{"formula": "Tl2CdBr2Cl2", "sg": "No. 40", "xc": "G0W0 with spin-orbit coupling", "theoretical E_gap [eV]": 4.48}
{"formula": "PbHfS3", "sg": "Pnma", "xc": "HSE06+D3", "theoretical E_gap [eV]": 1.80}
{"formula": "KHC5O4S2", "sg": "No. 14", "xc": "GW (G0W0@r2SCAN)", "theoretical E_gap [eV]": 3.17}
{"formula": "Sr3Lu4O9", "sg": "No. 148", "xc": "r2SCAN+rVV10", "theoretical E_gap [eV]": 3.55}
{"formula": "Y4Pt3Si", "sg": "No. 6", "xc": "r2SCAN meta-GGA", "theoretical E_gap [eV]": 0.00}
{"formula": "AgZnGaSe3", "sg": "I-42d", "xc": "HSE06 hybrid DFT", "theoretical E_gap [eV]": 1.53}
{"formula": "Sc18In12Te36Cl", "sg": "No. 2", "case": "spin polarization neglected", "xc": "r2SCAN+rVV10", "theoretical E_gap [eV]": 0.00}
{"formula": "Na2AgIn2", "sg": "No. 166", "xc": "r2SCAN meta-GGA", "theoretical E_gap [eV]": 0.00}
{"formula": "BaB2Se6", "sg": "No. 12", "xc": "r2SCAN meta-GGA", "theoretical E_gap [eV]": 1.38}
{"formula": "CaYCuSe3", "sg": "No. 63", "xc": "HSE06 hybrid DFT", "theoretical E_gap [eV]": 1.82}
{"formula": "La3AgSiS7", "sg": "No. 173", "xc": "HSE06 hybrid DFT", "theoretical E_gap [eV]": 2.77}
{"formula": "Pb15Zr16TiO48", "sg": "No. 1", "xc": "HSE06 hybrid DFT", "theoretical E_gap [eV]": 1.48}
{"formula": "VMo3B4", "sg": "No. 38", "xc": "r2SCAN meta-GGA", "theoretical E_gap [eV]": 0.00}
{"formula": "PbCd7Be8O16", "sg": "I-4", "xc": "r2SCANh", "theoretical E_gap [eV]": 1.70}
{"formula": "Ga2Sn2O7", "sg": "No. 14", "xc": "DD-r2SCANH with spin-orbit coupling", "theoretical E_gap [eV]": 4.56}
{"formula": "Al4SnSb2Te", "sg": "No. 121", "xc": "r2SCAN+rVV10", "theoretical E_gap [eV]": 1.31}
{"formula": "Gd2SiI2", "sg": "No. 164", "xc": "HSE06 hybrid DFT", "theoretical E_gap [eV]": 0.49}
{"formula": "CaHgCd2", "sg": "No. 63", "xc": "r2SCAN meta-GGA", "theoretical E_gap [eV]": 0.00}
{"formula": "CaAl2O4", "sg": "P21/c", "xc": "HSE06 hybrid DFT", "theoretical E_gap [eV]": 6.27}
{"formula": "Y4TeSe3", "sg": "No. 194", "xc": "r2SCAN meta-GGA", "theoretical E_gap [eV]": 0.00}
{"formula": "Cd15BeO16", "sg": "Im-3m", "case": "no spin", "xc": "HSE06 hybrid DFT", "theoretical E_gap [eV]": 0.82}
{"formula": "Bi4As2Te3", "sg": "No. 164", "xc": "HSE06+D3", "theoretical E_gap [eV]": 0.20}
{"formula": "LaAsO3", "sg": "P21/m", "xc": "r2SCAN+rVV10", "theoretical E_gap [eV]": 3.15}
{"formula": "Li2ZnSiS4", "sg": "I-4", "xc": "DD-r2SCANH with spin-orbit coupling", "theoretical E_gap [eV]": 5.23, "experiment": "Li2ZnSiS4 (orthorhombic): band gap = 3.9 eV"}